At the HSE06 ΔSCF on r²SCAN+rVV10 geometries level, a C atom (in C7H12HfNO2; bonded to H, 2 C and Hf; one of 5 alike) of the adsorbed product of the step O-Hf(C5H5)(NMe2)2* + H2O2 → O-Hf(C5H5)(NMe2)(OOH)* + HNMe2 (earlier: HfCp(NMe2)3 binds at O-H and loses NMe2 as HNMe2) on α-cristobalite SiO2(101) with 4.9 single silanols per nm² (coverage 0.61 per nm²) (remark: not checked against measurements; the product may have lower forms) shows a C 1s ΔBE relative to C bound to H, 2 C and Hf in gaseous CpHf[N(CH3)2]3 of 0.07 eV.